First-principles data

hexagonal Sr$_3$TaN$_3$ (P6$_3$/m) by HSE06 hybrid DFT -> theoretical lowest direct bandgap 1.52 eV, theoretical E$_{gap}$ with SO coupling 1.47 eV, theoretical min. direct gap (incl. SOC) 1.52 eV